First-principles data

ordered Mg0.4Zn0.6O [No. 8] by DFT-LDA => formation energy -2.22 eV per atom
AlCl3, two-dimensional structure by r2SCAN meta-GGA => ionization potential 8.29 eV
InNbO2S2 [P21], +0.8% biaxial strain in the (001) plane by HSE06@PBE => computed band gap 2.77 eV
SnNi2 [No. 194], at 10 GPa by r2SCAN meta-GGA => volume 12.9 Å³ per atom